First-principles data

According to GGA-PBEsol, GaAl6Sb7 (R3m) (remark: doubtful) has a static k value of 14.
According to rVV10, Bi₂SnSe₂Te₂ (R3m) (-0.8% biaxial strain in the (0001) plane) has an a of 4.348 Å, a lattice parameter c of 41.54 Å, a D_calc of 6.957 g/cm^3, a ⟨dNN⟩ of 3.003 Å, a shortest bond length from Bi to its first coordination sphere of 2.922 Å and a longest Bi bond length in the first coordination shell of 3.255 Å.
At the PET-OMat-S (machine-learned potential) level, MoHfC (P31m) (remark: without LO-TO splitting) shows an ω_max(Γ) of 622 cm^-1.
According to HSE, Zn₂HgCdTe₄ (Cm) has a theoretical VBM–CBM gap of 1.2 eV.